First-principles data

Compound  Space group  System  Theory  Remark  Result
orthorhombic ZrRuCo5Ge6 (zirconium ruthenium cobalt germanide)  Cmm2  -  SCAN  -  density of states within about 0.4 eV of the Fermi level 0.610 states/eV per atom
trigonal WMoSe3Te  P3m1  -1.5% [1-100] uniaxial strain  PBE+D3(BJ)  -  volume 20.6 Å³/atom
monoclinic GaAlSe3 (gallium aluminum selenide)  C2/m  (001) plane strained biaxially by +1%  PET-OMat-S (machine-learned potential)  -  volume 23.4 Å³/atom
monoclinic ordered Ga0.5Al0.5Sb  Cm  +1.5% [010] uniaxial strain  r²SCAN  -  energy relative to the unstrained cell 1.707 meV/atom; uniaxial stress, positive in tension 1.262 GPa
orthorhombic K2CrAuF8 (potassium chromium gold fluoride)  Immm  -  r²SCAN  -  largest spin moment on one atom 2.910 μB
ScInAl2O6  P-3m1  at 3 GPa  TPSS  -  electron effective mass 0.43 m_e
hexagonal Sc2GaP3 (scandium gallium phosphide)  P-6m2  -  r²SCAN  -  formation energy -0.96 eV/atom
trigonal Zn5HgTe6 (zinc mercury telluride)  P3m1  -  Stillinger-Weber (force field)  without LO-TO splitting  highest zone-center phonon 276 cm-1
trigonal SnSeTe  P-3m1  lattice fixed to that of WSeTe  vdW-DF-cx  -  density of states within about 0.2 eV of the Fermi level 0.583 states/eV per atom
trigonal ordered Sn1.5Si3.5C  P3m1  under 4 GPa  PET-OMAD-S (machine-learned potential)  -  volume 19.8 Å³/atom
tetragonal MgSnO2 (magnesium tin oxide)  P4mm  lattice fixed to that of CdSnO2  vdW-DF2  -  electron effective mass 0.57 m_e
orthorhombic Ta2NbN3 (tantalum niobium nitride)  Pmm2  -  GGA-PBEsol  -  volume 11.2 Å³/atom
hexagonal ordered Ge1.5Si1.5N4  P-6  (0001) plane strained biaxially by +0.5%  GGA-PBE  -  strain normal to the (0001) plane -0.196 %
cubic CuIn4GaS8 (copper indium gallium sulfide)  F-43m  +2% (111) biaxial strain, out-of-plane dimension fixed  PET-OMAD-S (machine-learned potential)  -  energy relative to the unstrained cell 8.512 meV/atom; mean in-plane stress, positive in tension 3.149 GPa
ScInN2  R-3m  -  GGA-PBE  -  electron effective mass 0.70 m_e
trigonal Cu2CdSiO4  P-3m1  -  SevenNet-0 (machine-learned potential)  -  volume 12.1 Å³/atom